## C5H10F6N2O4S2 (space group P21/c, No. 14)
r2SCAN-L results
calculated minimum direct band gap: 6.008 eV

## Ga6 S3 Se2 Te1 (space group P3m1, No. 156)
HSE12 results
calculated minimum direct band gap: 1.143 eV

## ordered In0.125Ga0.875Se0.625S0.375 (space group P3m1, No. 156), at p = 4.5 GPa
PBE0 results
calculated minimum direct band gap: 2.529 eV

## Cd1 Hg3 Pb1 Se5 (space group Imm2, No. 44)
r2SCAN results
calculated minimum direct band gap: 0.405 eV

## Br5 Cl1 Ge1 K2 (space group I4mm, No. 107)
r2SCAN results
calculated minimum direct band gap: 1.069 eV

## Cd5Zn2Te7 (space group R3m)
EV93 results
calculated minimum direct band gap: 1.196 eV

## O4 Sc1 Y1 (space group Cm, No. 8), (001) biaxial strain, ε = +1%
PBEsol results
calculated minimum direct band gap: 3.458 eV

## K2AsGeH (space group P21/m), on the lattice of Rb2AsGeH
rev-vdW-DF2 results
calculated minimum direct band gap: 0.221 eV